{"formula": "LiAuP₂", "sg": "Cc", "case": "neutral Li(P) center (5-fold site), 32-atom cell, μi = μi(pure element)", "xc": "DFT-PBEsol", "formation energy [eV]": 1.31}
{"formula": "TlCrOsO₆ (112̄0)", "sg": "P312", "case": "slab thickness = 10.2 Å", "xc": "DFT-HSE06", "IP [eV]": 6.64}
{"formula": "Co₂Cu₅ (112̄0)", "sg": "R3̄m", "case": "slab thickness = 5.0 Å", "xc": "DFT-PBEsol", "work function φ [eV]": 4.52}
{"formula": "TiSnS3Se", "sg": "Imm2", "case": "Te substituting for Se, 1 in 6", "xc": "DFT-r2SCAN", "substitution energy [eV]": 0.60}
{"formula": "Zr4InN2", "sg": "Cmcm", "case": "Cd substituting for In, 1 in 4", "xc": "DFT-HSE06", "average DOS within approximately ±0.4 eV of the Fermi level [states/eV per atom]": 0.299}
{"formula": "In₂TiFCl₄", "sg": "P4/mmm", "xc": "DFT-r2SCAN", "largest single-site spin moment (m_max) [Bohr magnetons]": 0.861}
{"formula": "Hg₆TeS₅", "sg": "P1", "xc": "DFT-PBEsol", "orientationally averaged effective hole mass (harmonic average) [m_e]": 0.782, "energy relative to the composition-weighted average of HgTe and HgS in their P3221 forms [meV/atom]": 17.19}
{"formula": "Sc₆TaO₁₂ (112̄0)", "sg": "R3̄", "case": "slab thickness = 9.2 Å", "xc": "DFT-r2SCAN", "EA [eV]": 1.70}
{"formula": "scheelite LuPO₄ (001)", "case": "slab thickness = 13.7 Å", "xc": "SevenNet-0+D3(BJ) (machine-learned potential)", "E_surf [J/m²]": 1.01}
{"formula": "CoPdNi₂ (112̄0)", "sg": "P6̄m2", "case": "slab thickness = 7.7 Å", "xc": "DFT-HSE06", "remark": "doubtful: the run may have ended in a false, metastable or unconverged electronic or spin state", "average DOS within approximately ±0.2 eV of the Fermi level [states/eV per atom]": 0.233, "spin polarization near the Fermi level [%]": -4.28, "largest single-site spin moment (m_max) [Bohr magnetons]": 2.226}
{"formula": "spinel Ni₂GeO₄", "xc": "TASK", "computed maximum bandgap in the neighbourhood of the Fermi energy [eV]": 2.193, "computed energy of the lowest unoccupied state relative to the highest occupied state [eV]": 2.193}
{"formula": "SrS3", "sg": "P-421m", "xc": "DFT-HSE06", "computed band-gap energy [eV]": 2.65}